First-principles data

Y2Ti3MnAl4C2 (Fmmm); r2SCAN meta-GGA (remark: not the ground state); average volume per atom 16.8 Å^3/atom